DFT results

1. Cd3Zn2Te4Se (space group Cm), P = 3 GPa: DFT-r2SCAN CBM effective mass 0.11 m_0
2. KAg3HfTe4 (space group P-43m): PET-MAD-S 1.6 (machine-learned potential) bulk elastic modulus 27 GPa
3. RuPd3Ge4 (space group Pm): DFT-r2SCAN unit cell dimension a 5.803 Å, cell parameter along the b axis 3.346 Å, c-axis lattice parameter 6.467 Å, calculated density 9.399 g cm⁻³, avg. NN distance r_NN 2.480 Å, β (conventional cell) 90.05 degrees
4. Pd3Co4Ru (space group Cm): HSEsol theoretical VBM–CBM gap 0.00 eV